DFT results

- bare Ru(0001) slab, N atom (bonded to 2 H, and to 2 Ru of the surface) of intact adsorbed NH2, adsorption density 0.99 nm⁻²: RPBE ΔSCF on r²SCAN+rVV10 geometries BE(N 1s) relative to the Fermi edge with single-line experimental calibration 398.06 eV
- 4H-SiC (P63mc), Cl on C's site next to N on C's site, 4H polytype, charge 0, on the C site with 4 Si at 1.88 to 1.90 Å, atom: Cl with 4 Si at 2.18 to 2.69 Å and 1 N at 2.80 Å, part of the defect: HSE06 ΔSCF on r²SCAN geometries (remark: such values missed their lab check, which had only other elements) Cl 2p core-level shift with respect to Cl_C in the +3 charge state -2.14 eV
- OH-terminated α-cristobalite SiO2(101) with 4.9 single Si-OH groups per nm², band of the bend of OH bonded to Si (mixed with the Si-O stretch of OH bonded to Si; the 2nd highest in wavenumber of 3 such; 4 modes per cell) at the reacting site after the step Hf-O-H* + ZrCl4 → Hf-O-ZrCl3* + HCl (earlier: HfCl4 binds at O-H and loses Cl as HCl, then H2O replaces the grafted group's Cl with OH, releasing HCl (three times)), slab model with a cell area of 1.6 nm²: GGA-PBEsol (remark: not checked against measurements; the product may have lower forms) IR intensity per cell with the field normal to the surface 160 km/mol
- bare Al(111) slab, C atom (in C2H5Zn; bonded to 3 H and C) of reacted ZnEt2 (split into C2H5Zn (on Al) and C2H5 (on Al)), adsorption density 0.91 nm⁻²: RPBE ΔSCF on r²SCAN+rVV10 geometries (remark: not checked against measurements; other products may be lower; a charge-transfer final state, so the main line may lie higher) C 1s binding energy shift relative to C bonded to 3 H and C in gas-phase diethylzinc, after adding the work function of the adsorbate-free surface -1.75 eV
- dimerized silicon (100)-(2×1) whose dimers each carry one hydrogen atom and one NH2 group, the latter always on the same side of the row, reaction N-H* + ZrCl4 → N-ZrCl3* + HCl (first ligand exchange), computational cell spanning 1.18 nm^2: r²SCAN+rVV10 (remark: not checked against measurements) E(pre-reaction complex) − E(surface) − E(gas-phase reactant) -1.81 eV, overall reaction energy ΔE (isolated reactants → isolated products) 0.01 eV, reaction energy ΔE at the best site sampled, with reactants and products at infinite separation -0.06 eV, energy change on going from infinitely separated reactants to surface-bound products, before any desorb -0.69 eV, E_des of the gas-phase product 0.70 eV
- a-In–Ga–Zn–O with cation ratio In:Ga:Zn = 3:1:1, O atom (bonded to 3 In and 1 Ga; 3.24 Å from the defect) at interstitial H (charge -1; as a hydroxyl; nearest metals In at 2.4 Å, In at 2.5 Å, In at 2.9 Å, Ga at 2.9 Å and Ga at 3.3 Å): r2SCAN meta-GGA (remark: not checked against measurements; a learned potential made the glass; metals trap two of the electrons, and in HSE06 such forms are almost never as stable as charge +1; without the cell's charged background, about 0.2 eV higher per unit of positive charge; with the core hole its sign may differ) initial-state oxygen 1s core-electron binding energy minus its mean value in the film without defects 0.05 eV, change in the atom's initial-state O 1s binding energy on introducing the defect -0.07 eV
- pristine (100) surface of TiN, reaction RuO4 → RuO3* + O* at a full inhibitor layer of benzenethiol (bound by PhSH → C6H5S* + ½ H2; 2.8 per nm²), less one molecule per cell,, in-plane cell area 1.78 nm², pressure of the gas 10 Pa: transition-state theory on r²SCAN+rVV10 (remark: not checked against measurements; from a constrained structure, not a true saddle; other bonds change too; the inhibitors move aside, over an unknown barrier; with estimated vibrations) log10 of the backward rate constant (s⁻¹) at 250 °C 8.1
- electron-impact ion-pair formation from gas-phase InH3(CO) producing InH3⁻ and CO⁺: ωB97M-V//ωB97X-D3(BJ) (remark: not checked against measurements) reaction threshold energy from thermochemistry at 0 K 13.92 eV
- second intermediate in the aqueous cleavage of the Si-N bond of Si(NHSiH3)2(OH)-NHSiH3 (a cluster model of silicon nitride) by water (helped by ethylenediamine), 3 further explicit waters, etchant at 1 mol/L, associative path; at this point: adduct: ωB97M-V/SMD//B3LYP-D4 Wiberg index of the scissile Si–N bond to the leaving group 0.67, IAO-derived charge of the silicon center 1.72 e, intrinsic atomic orbital (IAO) charge of the departing nitrogen -1.15 e
- α-Al2O3 (R-3c), S on O's site, net spin 1 μB at charge +1 and 0 μB at charge 0: r2SCAN meta-GGA (remark: one charge is never the lowest (negative U); such energies were too low in their lab check) vertical emission energy for radiative capture of an electron by the defect in charge state +1 4.89 eV, vertical photoionisation energy for electron release from charge state 0 7.06 eV, Eem for hole capture at q = 0 (vertical, if radiative) 0.09 eV, vertical valence-band-to-defect transition energy, initial charge +1 2.26 eV
- W(110) (clean surface), reaction [C2H5O]* + Mo(NtBu)2(NMe2)2 → NMe2* + [C2H5O]Mo(NtBu)2(NMe2) (Mo(NtBu)2(NMe2)2 = bis(tert-butylimido)bis(dimethylamido)molybdenum) at a full inhibitor layer of ethanol (bound by EtOH → C2H5O* + ½ H2; 6.7 per nm²), 1.48 nm² periodic slab model: rev-vdW-DF2//r²SCAN+rVV10 (remark: not checked against measurements) reaction energy from the separated reactants to the adsorbed products 0.37 eV
- CH3CH(CH3)NC(CH3)NC(CH3)2O(a) → CH3CH(CH3)NC(CH3)N(a) + CH3C(CH3)O(a) on the copper (111) surface: r²SCAN+rVV10//rev-vdW-DF2 (remark: not checked against measurements) reaction energy for separately adsorbed reactants and products 0.41 eV
- Lu-doped wurtzite GaN with Lu on 16.7% of cation sites, ε = 0% (biaxial), (0001) film, Ga40Lu8N48 SQS supercell, collective wurtzite-to-wurtzite inversion via the layered-hexagonal geometry: r²SCAN+rVV10 cell volume per cation at the saddle point 23.29 Å^3, transition-state c/a ratio 1.545, calculated bandgap (at the transition state) 2.08 eV
- a-In–Ga–Zn–O with cation ratio In:Ga:Zn = 10:1:1, O atom (neighbours In at 2.03 Å (which has 6 O), In at 2.04 Å (6 O), In at 2.05 Å (6 O); 3.25 Å from the defect) at interstitial H (charge -1; as H on metal; nearest metals In at 1.8 Å, In at 2.1 Å, Ga at 2.9 Å, In at 3.6 Å and In at 3.7 Å): LAK on r²SCAN geometries (remark: such values missed their lab check; a learned potential made the glass; usually not the lowest form at this charge) nuclear quadrupole coupling constant C_Q of ¹⁷O 3.34 MHz, electric field gradient asymmetry parameter 0.82
- rutile TiO2 (P42/mnm), vacancy of Ti, charge 0, spin 1, about C1 symmetry, nucleus: O with 2 Ti at 1.80 Å, 2.49 Å from the atom with the most spin: HSE06 hybrid DFT (remark: the state is in doubt) principal component of A(¹⁷O) with the smallest absolute value 0.36 MHz, principal component of A(¹⁷O) with the second-largest magnitude 0.93 MHz, largest-magnitude principal value of the ¹⁷O hyperfine tensor -3.33 MHz, core-polarization contribution to the ¹⁷O isotropic hyperfine coupling constant 0.92 MHz
- Si(001)-2×1 surface with a single subsurface P atom beneath the reactive site, otherwise clean, reaction SiH2Cl* → SiHCl* + H* (decomposition of an adsorbed fragment; the group's H moves to a surface Si atom that is three or more bonds from its site, and its Si atom bonds to a surface Si atom that is two bonds from its site) at the two atoms of one dimer (Si-SiH2Cl and Si-Cl), 2.36 nm² simulation cell: r²SCAN+rVV10 (remark: this method missed its lab check on barriers; a bare dimer is flat rather than buckled in some state; a spin crossing wasn't calculated; its electronic state is in doubt) activation energy Ea 0.82 eV, ΔE‡_rev 1.33 eV